First-principles data

Compound, Symmetry, Case, Theory, Remark, Result
orthorhombic NbW₃S₂Se₆, "Imm2, no. 44", "neutral Se_{S}, 24 atoms per supercell", HSE06+D3(BJ), -, density of states within about 0.4 eV of the Fermi level 0.256 states/eV per atom
orthorhombic Ti₂PtPd, "Cmmm, no. 65", -, TM, -, density of states within about 0.4 eV of the Fermi level 1.095 states/eV per atom
hexagonal Zr₂Se, "P6₃/mmc, no. 194", "Cl_{Se}, substitution level 1/8", GGA-PBEsol, -, density of states within about 0.4 eV of the Fermi level 0.659 states/eV per atom
orthorhombic Sr₂CaPd₄In₃, "C222, no. 21", "Ba_{Sr}, substitution level 1/6", HISS, -, density of states within about 0.4 eV of the Fermi level 0.434 states/eV per atom
A15 Nb3Ge, Pm-3n, "Sn substituting for Nb, 1 in 24", optB88-vdW, -, density of states within about 0.4 eV of the Fermi level 0.867 states/eV per atom
orthorhombic BaSrIrO₄, "Cmcm, no. 63", -, GGA-PBEsol, -, density of states within about 0.4 eV of the Fermi level 0.455 states/eV per atom
Hf3Ge, P1, "Ga substituting for Ge, 1 in 8", r²SCAN, -, density of states within about 0.4 eV of the Fermi level 0.820 states/eV per atom
triclinic AuSb₂F₁₂, "P-1, no. 2", -, r2SCAN+D3(BJ), "doubtful: a missing or small moment may come from starting with too little spin, or none", density of states within about 0.4 eV of the Fermi level 0.181 states/eV per atom
Ca2Mg5As3N2, I4/mmm, -, HSE, -, density of states within about 0.4 eV of the Fermi level 0.410 states/eV per atom
tetragonal TiFe₂Al₅, "I4/mmm, no. 139", "Ga_{Al} (13-fold site), substitution level 1/20", GGA-PBEsol, doubtful: it relaxed to a cell whose proportions differ from the given one's by over 8%, density of states within about 0.4 eV of the Fermi level 0.843 states/eV per atom; spin polarisation near the Fermi level -31.70 %; net spin moment of the cell 6.089 μB; largest spin moment on one atom 1.074 μB
Ca2Au4AgAl3, P-4m2, "neutral Au vacancy (site 1 of 3), 30-atom cell", HSE, -, density of states within about 0.4 eV of the Fermi level 0.353 states/eV per atom
orthorhombic Ba₇Al₄Ge₉, "Fmm2, no. 42", "Sn_{Al} (4-fold site), substitution level 1/8", r²SCAN, -, density of states within about 0.4 eV of the Fermi level 0.289 states/eV per atom
cubic BaPdGa, "P2₁3, no. 198", -, r²SCAN, -, density of states within about 0.4 eV of the Fermi level 0.641 states/eV per atom
tetragonal ordered Ta₂W₀.₅Mo₂.₅, "P4/mmm, no. 123", "neutral V_{Ta} (site 2 of 2), 40 atoms per supercell", r²SCAN, -, density of states within about 0.4 eV of the Fermi level 0.647 states/eV per atom
triclinic Ca₃Pt₄Zn₇, "P-1, no. 2", -, r²SCAN, -, density of states within about 0.4 eV of the Fermi level 0.363 states/eV per atom
Au8Ag3In2, Cmmm, "Al substituting for In, 1 in 4", r²SCAN, -, density of states within about 0.4 eV of the Fermi level 0.311 states/eV per atom